First-principles data

Rh2CuSn (Fm-3m), on the lattice of Rh2CuGe / r2SCAN (remark: without LO-TO splitting) / highest phonon wavenumber at q = 0 (without LO–TO splitting) 265 cm-1
La2FeZnO6 (R-3), at 10 GPa / CHGNet 0.3.0 (machine-learned potential) (remark: without LO-TO splitting) / highest phonon wavenumber at q = 0 (without LO–TO splitting) 656 cm-1
TaPt (#123) / r2SCAN / lowest zone-center optical phonon frequency (negative if imaginary) 116.6 cm-1
AlBN₂ (#160), uniaxial [0001] strain of -1.5% / PBEsol / lowest zone-center optical phonon frequency (negative if imaginary) 152.0 cm-1 / directionally averaged lattice thermal conductivity κL at 300 K 42.61 W/mK / κL (⊥ c, 300 K) 45.67 W/mK / average lattice thermal conductivity of the isotopically pure crystal at 300 K 43.30 W/mK
CaCu5 (F-43m) / r2SCAN (remark: doubtful: two programs disagree under PBEsol) / (ρλ)_avg over directions 12.32 10⁻¹⁶ Ω m²
TiSiO₄ (#65) / r2SCAN / maximum distance from Si to its first-shell neighbors 1.807 Å
VWAl (#63) / PET-OMat-S (machine-learned potential) / K0 184 GPa
CsClF₂ (#12) / PBEsol / lowest zone-center optical phonon frequency (negative if imaginary) 63.04 cm-1 / mean clamped-ion dielectric constant 2.175 / orientationally averaged refractive index in the long-wavelength limit 1.475
PdPtAgZn (#139) / SevenNet-0 (machine-learned potential) / K0 155 GPa
Ti₂W (#139) / PET-OMAD-S (machine-learned potential) / modulus of rigidity (Hill average) 22.34 GPa / E_VRH 63.48 GPa / elastic stiffness coefficient c11 186.2 GPa / elastic stiffness coefficient c12 123.1 GPa / elastic stiffness coefficient c13 116.5 GPa / elastic stiffness coefficient c33 139.4 GPa
In₂GaN₃ (#6) / HSE06 / formation energy from the elements -0.08 eV per atom
YZrTi2P2 (I4mm), on the lattice of ScZrTi2P2 / HSE06 / mean density of states in a window of roughly ±0.2 eV centred on EF 0.524 states/eV per atom